CuSn₅ (Cmmm)
functional: r2SCAN
E_f: 0.27 eV/atom

BaIrRhB₂ (I4̄m2)
functional: r2SCAN
E_f: -0.60 eV/atom

In3GaAlP5 (R3m)
functional: OFR2
remark: doubtful: it includes the strain energy of another functional's geometry
E_f: -0.38 eV/atom

V4MnOs5 (Amm2)
functional: PBEsol
E_f: -0.11 eV/atom